Computed values

Cu2Mg3(PO4)3 (C2/c) / DFT-r2SCAN / hole effective mass along c: 1.1 m_e
Li3Dy2ErS6 (C2/m) / DFT-r2SCAN / out-of-plane hole effective mass (⊥ ab): 0.45 m_e / hole eff. mass (a direction): 2.2 m_e / hole effective mass along b: 2.2 m_e
zinc gallium telluride ZnGa₂Te₄ (P-42m) / r2SCAN+rVV10 / hole effective mass in the ab plane: 0.48 m_e / hole effective mass along c: 0.64 m_e
C5H7N3S (P21/c) / r2SCAN+rVV10 / mh at 5° to [100]: 4.7 m_e / hole effective mass along b: 17 m_e / hole effective mass at 5° from the normal to the ab plane: 30 m_e
K3NaTe2O8 (P-3m1) / DFT-r2SCAN / hole effective mass in the ab plane: 2.7 m_e
alpha-HfNBr / r2SCAN+rVV10 / hole eff. mass (a direction): 0.36 m_e / hole effective mass along b: 0.53 m_e
rubidium nickel oxide Rb₃NiO₃ (Cmcm) / r2SCAN+U / hole effective mass along c: 11 m_e
K₂CuCl₄·2H₂O (P4₂/mnm) / DFT-r2SCAN / hole effective mass in the ab plane: 3.2 m_e / hole effective mass along c: 5.2 m_e
potassium scandium hafnium sulfide K₂Sc₂HfS₆ (C2/m) / DFT-r2SCAN / hole eff. mass (a direction): 0.47 m_e / hole effective mass along b: 0.47 m_e / out-of-plane hole effective mass (⊥ ab): 21 m_e
Ba₃Y₂O₅F₂ (I4/mmm) / DFT-r2SCAN / hole effective mass in the ab plane: 0.92 m_e
RbKGeI4 (I4mm) / r2SCAN+rVV10 / hole effective mass in the ab plane: 0.080 m_e
sodium thallium chromium fluoride Na₂TlCrF₈ (Cmmm) / r2SCAN+U / hole eff. mass (a direction): 23 m_e / hole effective mass along b: 36 m_e
potassium nickel palladium oxide K₃NiPd₃O₈ (C2/m) / r2SCAN+U / mh at 10° to [100]: 7.0 m_e / hole effective mass along b: 37 m_e
monoclinic Bi₄Ti₃O₁₂ / DFT-r2SCAN / hole effective mass along b: 2.6 m_e / hole effective mass along c: 5.0 m_e
yttrium copper selenide YCuSe₂ (P2/m) / DFT-r2SCAN / hole mass 16° off the c-axis: 0.55 m_e / valence-band hole effective mass at an angle of 16° to the reciprocal axis a*: 0.76 m_e / hole effective mass along b: 0.88 m_e
sodium magnesium vanadium oxide NaMg₄V₃O₁₂ (I-42d) / DFT-r2SCAN / hole effective mass in the ab plane: 7.1 m_e